First-principles data

* Ti<sub>6</sub>CoPt (I4/mmm), -2% (001) biaxial strain: MS-PBEl (remark: doubtful: the average over energy may be far from the value at the Fermi level itself, and can even change the other way) density of states within about 0.2 eV of the Fermi level 1.181 states/eV per atom
* BiO<sub>2</sub> (P4<sub>2</sub>/mnm): LAK density of states within about 0.2 eV of the Fermi level 0.358 states/eV per atom
* W<sub>3</sub>Mo<sub>2</sub> (Fmmm), under uniaxial strain of +1.5% in the [001] direction, other dimensions fixed: GGA-PBEsol density of states within about 0.2 eV of the Fermi level 0.544 states/eV per atom, uniaxial stress, positive in tension 7.082 GPa
* Fe3GaTl2 (P4/mmm): LDA (remark: doubtful) density of states within about 0.2 eV of the Fermi level 1.023 states/eV per atom, spin polarisation near the Fermi level -61.88 %
* V<sub>4</sub>CrRu (P4/mmm): MS0 density of states within about 0.2 eV of the Fermi level 0.561 states/eV per atom
* hexagonal TiB<sub>2</sub>: LAK density of states within about 0.2 eV of the Fermi level 0.137 states/eV per atom
* WCo2Ni2Al5 (R3m): GGA-PBEsol density of states within about 0.2 eV of the Fermi level 0.664 states/eV per atom
* V<sub>5</sub>Ir<sub>4</sub>Pd (P4/mmm), keeping the Nb<sub>5</sub>Ir<sub>4</sub>Pd lattice: optPBE-vdW density of states within about 0.2 eV of the Fermi level 1.378 states/eV per atom
* Ti4VN4 (I4/m): PBEsol+SOC density of states within about 0.2 eV of the Fermi level 0.477 states/eV per atom
* Sn<sub>4</sub>CGe<sub>3</sub> (P3m1), sheared by +3.6% between the [0001] and [1-100] axes: rev-vdW-DF2 density of states within about 0.2 eV of the Fermi level 0.256 states/eV per atom
* Ti<sub>2</sub>Se<sub>3</sub> (R-3m): optB88-vdW density of states within about 0.2 eV of the Fermi level 1.097 states/eV per atom
* Y<sub>2</sub>FeAl<sub>4</sub>Ge<sub>2</sub> (I4/mmm): r²SCAN density of states within about 0.2 eV of the Fermi level 0.396 states/eV per atom
* MnP-type ZrTe, sheared by +4.5% between the [010] and [001] axes: GGA-PBEsol density of states within about 0.2 eV of the Fermi level 0.415 states/eV per atom, energy relative to the unstrained cell 7.364 meV/atom, shear stress 2.184 GPa
* USbSe (P4/nmm): HSE density of states within about 0.2 eV of the Fermi level 0.156 states/eV per atom, spin polarisation near the Fermi level 67.84 %, largest spin moment on one atom 2.697 μB; vs experimental value: ordered moment 1.5 μB (ZrSiS type, for U)
* Sc<sub>4</sub>S<sub>3</sub> (Cmmm), sheared by +1.12% between the [010] and [100] axes: r²SCAN density of states within about 0.2 eV of the Fermi level 0.487 states/eV per atom, energy relative to the unstrained cell 0.312 meV/atom, shear stress 0.464 GPa
* Co<sub>3</sub>Pt<sub>2</sub>Cu (C2/m), -0.75% (001) biaxial strain: GGA-PBEsol density of states within about 0.2 eV of the Fermi level 0.838 states/eV per atom, spin polarisation near the Fermi level -60.01 %, largest spin moment on one atom 1.790 μB, energy relative to the unstrained cell 1.715 meV/atom, mean in-plane stress, positive in tension -2.828 GPa